First-principles data

compound	case	functional	smallest distance between an tungsten atom and any copper atom [Å]	Bader charge on the tungsten solute [e]	dilation normal to the GB plane relative to the clean GB [Å]
W at the Σ9 (221)[1-10] symmetric tilt grain boundary in fcc Cu	on Cu sites, solute coverage 1.3 atoms/nm²	r²SCAN	2.56	0.59	0.05